Computed values

single adatom of Ru on Cu(100) with one quarter of its top-layer sites taken by Mo by PBEsol (remark: the same calculation in r2SCAN+rVV10 missed its lab check on metal adatoms; the added element's arrangement is assumed) → adatom binding energy relative to the free atom (negative = bound) -6.539 eV